compound; system; method; remark; mean number of cations bound to N; mean bond length of N [Å]; mean Bader charge of N [e]; mean number of cations bound to F; mean bond length of F [Å]; mean Bader charge of F [e]
substrate-free Hf0.5Zr0.5O2 film 6 cation layers thick, cut parallel to the (001) plane of the monoclinic P21/c crystal; Hf and Zr in alternate planes, 2×1 cell, bare, doped with 1 N for O and 1 F for O per 53 Å² cell, dopants in the outermost cation layer at the face with the lower vacuum level before doping; r²SCAN+rVV10; not checked against measurements; 4; 2.140; -1.63; 1; 2.000; -0.78